DFT results

amorphous tantalum-hafnium-tungsten (68 at.% Ta, 26 at.% Hf and 6 at.% W) was studied in r²SCAN (remark: a learned potential made the glass), where its density ρ equals 15.47 g cm⁻³, its mean coordination number equals 12.6, its average distance between bonded atoms equals 3.024 Å and its per-atom formation energy equals 0.186 eV per atom.
melt-quenched amorphous germanium-arsenic-selenium-sulfur (46 at.% Ge, 11 at.% As, 31 at.% Se and 12 at.% S) was studied in r2SCAN+rVV10 (remark: a learned potential made the glass), where its density ρ equals 4.528 g cm⁻³, its tensile modulus equals 34.2 GPa, its mean coordination number equals 3.04, its average distance between bonded atoms equals 2.437 Å and its per-atom formation energy equals -0.102 eV per atom.
melt-quenched amorphous arsenic-antimony-tellurium (22 at.% As, 21 at.% Sb and 57 at.% Te) was studied in r2SCAN+rVV10 (remark: a learned potential made the glass), where its density ρ equals 5.684 g cm⁻³, its tensile modulus equals 21.1 GPa, its mean coordination number equals 2.60, its average distance between bonded atoms equals 2.785 Å and its per-atom formation energy equals 0.0588 eV per atom.
amorphous Fe74B26 was studied in r²SCAN (remark: a learned potential made the glass), where its density ρ equals 7.238 g cm⁻³, its mean coordination number equals 12.1, its average distance between bonded atoms equals 2.435 Å and its per-atom formation energy equals -0.0106 eV per atom.
glassy Si–Al–O–N (36 at.% Si, 2.7 at.% Al, 31.9 at.% O and 29.4 at.% N) was studied in r2SCAN+rVV10 (remark: a learned potential made the glass), where its density ρ equals 2.711 g cm⁻³, its tensile modulus equals 153 GPa, its average cation coordination number equals 3.99, its average distance between bonded atoms equals 1.697 Å and its per-atom formation energy equals -1.94 eV per atom.
melt-quenched amorphous Zr₃₁.₄La₂.₄O₆₆.₃ was studied in r2SCAN+rVV10 (remark: a learned potential made the glass), where its density ρ equals 5.569 g cm⁻³, its tensile modulus equals 140 GPa, its average cation coordination number equals 6.61, its average distance between bonded atoms equals 2.166 Å and its per-atom formation energy equals -3.68 eV per atom.
melt-quenched amorphous antimony-tellurium-sulfur (33 at.% Sb, 31 at.% Te and 36 at.% S) was studied in r2SCAN+rVV10 (remark: a learned potential made the glass), where its density ρ equals 4.902 g cm⁻³, its tensile modulus equals 20.7 GPa, its average distance between bonded atoms equals 2.652 Å and its per-atom formation energy equals -0.0964 eV per atom.
melt-quenched amorphous germanium-selenium-sulfur (22 at.% Ge, 42.9 at.% Se and 35.1 at.% S) was studied in a learned potential, where its density ρ equals 3.196 g cm⁻³, its number density equals 31.50 atoms/nm³ and its mean coordination number equals 2.445.
Within r2SCAN+rVV10, melt-quenched amorphous germanium-tellurium-selenium-sulfur (26 at.% Ge, 38 at.% Te, 18 at.% Se and 18 at.% S) (remark: a learned potential made the glass) is found to have a density ρ of 4.568 g cm⁻³, a tensile modulus of 19.6 GPa, a mean coordination number of 2.55, an average distance between bonded atoms of 2.486 Å and a per-atom formation energy of -0.0965 eV per atom.
Within a learned potential, melt-quenched amorphous Si₁₇.₉Mg₈.₈La₇.₆Al₃.₈O₆₁.₈ is found to have a density ρ of 3.487 g cm⁻³, a number density of 73.14 atoms/nm³ and an average cation coordination number of 4.847.
Within r2SCAN+rVV10, melt-quenched amorphous Zr₁₇.₈Si₁₁.₃La₅.₁O₆₅.₈ (remark: a learned potential made the glass) is found to have a density ρ of 4.720 g cm⁻³, a tensile modulus of 107 GPa, an average cation coordination number of 5.81, an average distance between bonded atoms of 2.101 Å and a per-atom formation energy of -3.46 eV per atom.
Within r2SCAN+rVV10, amorphous Sn29Hf27In24Ga20 oxide (remark: a learned potential made the glass) is found to have a density ρ of 7.231 g cm⁻³, a tensile modulus of 130 GPa, an average cation coordination number of 5.73, an average distance between bonded atoms of 2.073 Å and a per-atom formation energy of -2.37 eV per atom.
Within r2SCAN+rVV10, amorphous Ge11Te64S25 (remark: a learned potential made the glass) is found to have a density ρ of 4.863 g cm⁻³, a tensile modulus of 18.5 GPa, a mean coordination number of 2.34, an average distance between bonded atoms of 2.584 Å and a per-atom formation energy of -0.00316 eV per atom.
amorphous Sn49In31Ga11Al9 oxide was studied in r2SCAN+rVV10 (remark: a learned potential made the glass), where its density ρ equals 6.357 g cm⁻³, its tensile modulus equals 127 GPa, its average cation coordination number equals 5.56, its average distance between bonded atoms equals 2.060 Å and its per-atom formation energy equals -1.90 eV per atom.
Within r²SCAN, amorphous Fe68Co22B10 (remark: a learned potential made the glass) is found to have a density ρ of 7.733 g cm⁻³, a mean coordination number of 12.5, an average distance between bonded atoms of 2.520 Å and a per-atom formation energy of 0.0599 eV per atom.
amorphous B47Mg19Zr18Si16 oxide was studied in r2SCAN+rVV10 (remark: a learned potential made the glass), where its density ρ equals 3.102 g cm⁻³, its tensile modulus equals 83.9 GPa, its average cation coordination number equals 4.26, its average distance between bonded atoms equals 1.777 Å and its per-atom formation energy equals -2.91 eV per atom.